Task: estimate the ωB97X-D3(BJ) result for gaseous NbCl5(C2H4)⁻ (doublet, anion of: pentachloro(ethylene)niobium).
Answer: θ_max(Cl–Nb–Cl) 179 degrees